Cu2O (space group Pn-3m) (+1.5% uniaxial strain along [111]) was studied in PET-MAD-S 1.6 (machine-learned potential), where its strain energy equals 0.231 meV atom⁻¹ and its applied uniaxial stress (σ > 0 for tension) equals 0.344 GPa.
Within GFN1-xTB (tight binding), Ni3PdSi4 (space group Pm) ((100)-plane biaxial strain: +2%, cell clamped out of plane) (remark: doubtful: it relaxed to a cell whose proportions differ from the given one's by over 8%) is found to have a strain energy of 7.196 meV atom⁻¹ and an average in-plane stress (tensile positive) of 3.525 GPa.
C3Si (space group P-4m2) (biaxially strained by +4.5% in the (001) plane) was studied in GGA-PBEsol, where its strain energy equals 55.48 meV atom⁻¹ and its average in-plane stress (tensile positive) equals 23.50 GPa.
Within r²SCAN, sphalerite (zinc sulphide) (biaxially strained by -3.6% in the (001) plane) is found to have a strain energy of 16.67 meV atom⁻¹ and an average in-plane stress (tensile positive) of -3.904 GPa.
Co2NiSi6 (space group P-3m1) (+1.2% biaxial strain in the (11-20) plane) was studied in GFN1-xTB (tight binding), where its strain energy equals 2.097 meV atom⁻¹ and its average in-plane stress (tensile positive) equals 1.938 GPa.
Within MACE-MPA-0 (machine-learned potential), ordered PbSe0.875Te0.125 (space group C2/m) ((100)-plane biaxial strain: +2%, cell clamped out of plane) is found to have a strain energy of 7.035 meV atom⁻¹ and an average in-plane stress (tensile positive) of 1.758 GPa.
ordered Hg2Sn0.5Ge0.5Se4 (space group C2) (under uniaxial strain of +3.6% in the [010] direction) was studied in GGA-PBE, where its strain energy equals 2.694 meV atom⁻¹ and its applied uniaxial stress (σ > 0 for tension) equals 0.840 GPa.
Ge2BiSbTe5 (space group R3m) (+1.6% biaxial strain in the (0001) plane, other dimensions held) was studied in rev-vdW-DF2, where its strain energy equals 3.733 meV atom⁻¹ and its average in-plane stress (tensile positive) equals 1.323 GPa.
Within r²SCAN, HfNW (space group P31m) ((11-20)-plane biaxial strain: +2.4%, cell clamped out of plane) (remark: doubtful) is found to have a strain energy of 29.72 meV atom⁻¹.
LiO5TiW (space group Amm2) (under uniaxial strain of -0.75% in the [001] direction) was studied in GGA-PBEsol, where its strain energy equals 0.352 meV atom⁻¹ and its applied uniaxial stress (σ > 0 for tension) equals -0.829 GPa.
Al2Co2Cu (space group R-3m) ((0001)-plane biaxial strain: -3.6%, cell clamped out of plane) was studied in GGA-PBE (remark: doubtful), where its strain energy equals 38.40 meV atom⁻¹ and its average in-plane stress (tensile positive) equals -13.29 GPa.
Within PET-OMat-S (machine-learned potential), ReRu (space group P3m1) (+3% biaxial strain in the (0001) plane) is found to have a strain energy of 46.60 meV atom⁻¹ and an average in-plane stress (tensile positive) of 16.19 GPa.
Within revPBE, rock salt tin(II) telluride (space group Fm-3m) ((110)-plane biaxial strain: +2%, cell clamped out of plane) is found to have a strain energy of 7.339 meV atom⁻¹ and an average in-plane stress (tensile positive) of 1.674 GPa.
A two-dimensional (2D) nanosheet of BiGeS4Sb (biaxial strain ε∥ = +1.6%) was studied in DFT-LDA, where its strain energy equals 3.010 meV atom⁻¹ and its average in-plane stress (tensile positive) equals 1.863 N/m.
Within PET-OMat-S (machine-learned potential), a two-dimensional (2D) nanosheet of SSeSn (biaxial strain ε∥ = +1%) is found to have a strain energy of 1.938 meV atom⁻¹ and an average in-plane stress (tensile positive) of 0.734 N/m.
Within r2SCAN+D4, a two-dimensional (2D) nanosheet of BiSbTe3 (biaxial strain ε∥ = -3%) is found to have a strain energy of 15.83 meV atom⁻¹ and an average in-plane stress (tensile positive) of -2.726 N/m.
CoNi3Si8 (space group Cmmm) ((001)-plane biaxial strain: +3%, cell clamped out of plane) was studied in MACE-MPA-0 (machine-learned potential), where its strain energy equals 25.32 meV atom⁻¹ and its average in-plane stress (tensile positive) equals 9.203 GPa.
Within GGA-PBE, Ba3O5Ti (space group I4/mcm) (biaxially strained by +0.5% in the (110) plane) is found to have a strain energy of 0.259 meV atom⁻¹ and an average in-plane stress (tensile positive) of 0.593 GPa.
A two-dimensional (2D) nanosheet of ordered NbSeS0.5Te0.5 (uniaxially strained in-plane by +2%, normal to a shortest lattice vector) was studied in MACE-MPA-0 (machine-learned potential), where its strain energy equals 3.028 meV atom⁻¹ and its σ2D (uniaxial, tensile positive) equals 1.388 N/m.
SrSnO3 (strontium stannate) (space group Imma) (biaxially strained by -1.5% in the (001) plane) was studied in PET-OMat-S (machine-learned potential), where its strain energy equals 5.038 meV atom⁻¹ and its average in-plane stress (tensile positive) equals -4.024 GPa.
Within PET-OMat-S (machine-learned potential), TaNbVN3 (space group P-6) (+1% biaxial strain in the (11-20) plane) is found to have a strain energy of 3.126 meV atom⁻¹ and an average in-plane stress (tensile positive) of 4.704 GPa.
Within WC, a sheet of Sn2CO2 (+1.5% biaxial strain in its plane) is found to have a strain energy of 3.933 meV atom⁻¹ and an average in-plane stress (tensile positive) of 1.679 N/m.
ordered Sn0.25Ge0.75O2 (space group Immm) (under uniaxial strain of +0.8% in the [010] direction) was studied in rigid-ion Morse (force field), where its strain energy equals 0.785 meV atom⁻¹ and its applied uniaxial stress (σ > 0 for tension) equals 3.111 GPa.
Within r²SCAN, ordered Hf0.25Zr0.75O2 (space group Amm2) (biaxially strained by -1% in the (010) plane) is found to have a strain energy of 2.403 meV atom⁻¹ and an average in-plane stress (tensile positive) of -3.142 GPa.
wurtzite zinc selenide (biaxially strained by +1.2% in the (10-10) plane) was studied in Stillinger-Weber (force field), where its strain energy equals 2.159 meV atom⁻¹ and its average in-plane stress (tensile positive) equals 1.288 GPa.
CoMnPt (space group I4mm) (biaxially strained by +1% in the (100) plane) was studied in SevenNet-0 (machine-learned potential), where its strain energy equals -0.247 meV atom⁻¹ and its average in-plane stress (tensile positive) equals -0.126 GPa.
BrPSi (space group Ima2) (under uniaxial strain of +2% in the [001] direction) was studied in PBE+D3(BJ), where its strain energy equals 0.330 meV atom⁻¹ and its applied uniaxial stress (σ > 0 for tension) equals 0.215 GPa.
Within SevenNet-l3i5 (machine-learned potential), Hf2O8SnTi (space group Immm) (uniaxial [010] strain of +1.5%, laterally clamped) is found to have a strain energy of 3.108 meV atom⁻¹ and an applied uniaxial stress (σ > 0 for tension) of 5.375 GPa.
BaMg2Pb2 (space group P4/nmm) (biaxially strained by +0.75% in the (001) plane) was studied in PET-OMat-S (machine-learned potential), where its strain energy equals 0.608 meV atom⁻¹ and its average in-plane stress (tensile positive) equals 0.410 GPa.
Within GGA-PBE, GeO7SiY2 (space group Cm) (biaxially strained by +0.5% in the (010) plane) is found to have a strain energy of 0.402 meV atom⁻¹ and an average in-plane stress (tensile positive) of 1.062 GPa.
hexagonal lanthana (space group P-3m1) (biaxially strained by -3% in the (0001) plane) was studied in r²SCAN, where its strain energy equals 23.28 meV atom⁻¹ and its average in-plane stress (tensile positive) equals -7.831 GPa.
Within SevenNet-0 (machine-learned potential), NiAs-type chromium monotelluride (biaxially strained by -1% in the (0001) plane) is found to have a strain energy of 1.279 meV atom⁻¹ and an average in-plane stress (tensile positive) of -0.808 GPa.